First-principles data

CuHo2BaO5 (space group Pnma) / r²SCAN / ΔE to next VB (same spin): 0.00 eV
Sr5LaZn6 (space group Cmmm) / r²SCAN / Bader partial charge averaged over Sr sites: 1.23 e / Bader partial charge averaged over La sites: 1.13 e / Bader partial charge averaged over Zn sites: -1.22 e
RhNi6Mo2 (space group C2/m) / r²SCAN / elastic constant C11: 392 GPa / elastic constant C12: 212 GPa / elastic constant C13: 149 GPa / elastic constant C22: 350 GPa / elastic constant C23: 218 GPa / elastic constant C33: 392 GPa
Ni2ZrY (space group P2_1/m) / r²SCAN / DOS at the Fermi level: 0.68 per eV per atom